Simulation summary

hydroxylated monoclinic HfO2(-111), with 2.3 terminal OH, 2.3 bridging OH and 2.3 H2O per nm², recoil ejection of H from the surface, hydrogen at the very top of the slab, attached through 1 H–O bond, recoiling perpendicularly outward, 0 K, 1.31 nm² cell by HSE06 on r²SCAN geometries (remark: not checked against measurements) → energy to remove a neutral H atom to infinity without relaxation 5.14 eV
a-InGaZnO (In:Ga:Zn = 5:1:6), Zn atom (bonded to 4 O at 1.90 to 2.07 Å), defect-free, melt-quenched sample 7 by r²SCAN with semicore states (remark: such values missed their lab check; a learned potential made the glass) → ⁶⁷Zn quadrupolar coupling constant C_Q 34.1 MHz
clean GaN(10-10), surface N atom (bonded to 3 Ga, and to Mg of the adsorbate; 0.1 Å above the adsorbate-free surface's top heavy atom) beside intact adsorbed MgCp2, adsorbate coverage of 1.01 per nm² by r²SCAN+rVV10 (remark: partly dissociated, with a bond stretched by over 18%) → shortest N–Ga bond length 1.87 Å, longest N–Ga bond length 1.96 Å, d(N–Mg_ads) 2.15 Å
reaction Cu(cyclo[CH2CH2CHCHCH2CHCHCH])(hfac)* → Cu(hfac)* + cyclo[CH2CH2CHCHCH2CHCHCH]* on Al/Cu-terminated θ-CuAl2(101), hfac: hexafluoroacetylacetonate by harmonic transition-state theory on optB88-vdW//rev-vdW-DF2 (remark: the same calculation in rev-vdW-DF2 missed its lab check on barriers) → log10 of the reverse rate constant in s⁻¹ at 300 °C, per site at unit coverages 7.1